Calculated properties

Within DD-PBE0, silicon diselenide (SiSe2) [Ibam, #72] (on the lattice of SiS2) is found to have a theoretical smallest direct gap of 3.262 eV.

LiTaSe3 [R3c] was studied in DFT-HSE06 (remark: doubtful: the cells may differ in a second way, such as a distortion that only some of them made, so their differences needn't come from the stated change), where its theoretical smallest direct gap equals 1.448 eV.

Cs4TlI4Cl [I4, #79] (+1.6% uniaxial strain along [100], other dimensions held) was studied in DFT-PBEsol, where its theoretical smallest direct gap equals 3.778 eV.

Within DFT (LDA), fluorine (F) [R-3m, #166] (at 6 GPa) is found to have a theoretical smallest direct gap of 1.740 eV.

Within HSE12s+SOC, CuAl2Se3I [Cm, #8] (at 2 GPa) is found to have a theoretical smallest direct gap of 2.571 eV.

Sr3Ca3GeS8 [R-3m, #166] was studied in DFT-HSE06, where its theoretical smallest direct gap equals 1.548 eV.

antimony(III) fluoride (SbF3) [Cmcm, #63] was studied in r2SCANh, where its theoretical smallest direct gap equals 5.050 eV.

LuTaS4 [C2/c, #15] was studied in DFT-HSE06, where its theoretical smallest direct gap equals 1.397 eV.

Within r2SCAN0, ordered Ga0.5Al0.5N [P3m1, #156] is found to have a theoretical smallest direct gap of 5.249 eV.

Be4CdSSe4 [Imm2, #44] was studied in DFT-r2SCAN, where its theoretical smallest direct gap equals 3.216 eV.

Within BEEF-vdW, AsSe2S3F [P1, #1] (remark: doubtful: it relaxed to a cell whose proportions differ from the given one's by over 8%) is found to have a theoretical smallest direct gap of 1.381 eV.

Within DD-r2SCANH+SOC, AlSnTe3 [P-31m, #162] is found to have a theoretical smallest direct gap of 1.227 eV.